Computed values

| Formula | System | Functional | Remark | Result |
|---|---|---|---|---|
| α-AlF3(01-12) at its fivefold-coordinated site | ligand transfer F* + SiCl4 → Cl* + SiFCl3, which hands Cl to a top Al atom (originally bonded to 5 F; already with 1 Cl in place of as many F), 1.92 nm² surface cell | HSE06-D3(BJ)//r2SCAN+rVV10 | not checked against measurements; other bonds change too; the ligand ends on another atom | ΔE (most strongly bound state found → separated products) 1.03 eV |
| otherwise H-covered 4H-SiC(11-20) | reaction C2H4(g) → C2H4* (addition to dangling bonds; one C atom bonds to each site) at two top atoms that face each other across a trough (bare Si and bare C), 1.07 nm² cell | r2SCAN+rVV10 | not checked against measurements | energy of reaction, from isolated reactants to product -3.69 eV |